Calculations on the point defect Os(Zr) in baddeleyite (zirconia) (charge +1, spin 3/2, about C1 symmetry, nucleus: Os with 6 O at 1.90 to 2.04 Å, part of the defect and with the most spin) with PBEsol on HSE06 geometries (remark: transition-metal guests' couplings missed their lab check; much of the isotropic part may be the PAW potential's error; the PAW potential made test molecules' isotropic parts too large; the orbital term is left out, and may be large; the isotropic part lacks core polarization) yield a ¹⁸⁹Os isotropic hyperfine coupling constant of -181 MHz.